Computed values

When LuCuO3 (Pnma) is calculated with r2SCAN+U+rVV10, the bulk modulus K is 161 GPa.
When Sc4MgCu3 (Im-3m, no. 229) is calculated with r2SCAN meta-GGA, the bulk modulus K is 81 GPa.
We ran r2SCAN meta-GGA on Ta4Pt5Ge5 (I-4, no. 82) and found that its bulk modulus K is 168 GPa.
When Rb6BaBi4Hf4O18 (P2/m, no. 10) is calculated with DFT (PBEsol), the bulk modulus K is 45 GPa.
We ran r2SCAN+rVV10 on Mg2InSbO6 (R3) and found that its bulk modulus K is 159 GPa.
When LiNi2H3 (I4/mmm, no. 139) is calculated with r2SCAN meta-GGA, the bulk modulus K is 130 GPa.
When ferroelectric Sn2P2S6 is calculated with r2SCAN+rVV10, the bulk modulus K is 22 GPa.
We ran r2SCAN+U on La2CoHfO6 (C2/m, no. 12) and found that its bulk modulus K is 153 GPa.
We ran r2SCAN meta-GGA on LiAl5Sb4Te2 (C2, no. 5) and found that its bulk modulus K is 46 GPa.
When LiSr2IrO6 (Cmc21, no. 36) is calculated with r2SCAN meta-GGA, the bulk modulus K is 89 GPa.
When LiGaWTeO8 (P2, no. 3) is calculated with r2SCAN meta-GGA, the bulk modulus K is 140 GPa.
We ran r2SCAN+rVV10 on Cd30SnSe22S10 (Cm, no. 8) and found that its bulk modulus K is 51 GPa.
We ran r2SCAN meta-GGA on ZnUO4 (Cmmm) and found that its bulk modulus K is 151 GPa.
When TaCoAs (Pnma) is calculated with r2SCAN meta-GGA, the bulk modulus K is 227 GPa.
When CsBiHf2S6 (Pnma, no. 62) is calculated with r2SCAN+rVV10, the bulk modulus K is 31 GPa.
When ScCu14Al (Amm2, no. 38) is calculated with r2SCAN meta-GGA, the bulk modulus K is 144 GPa.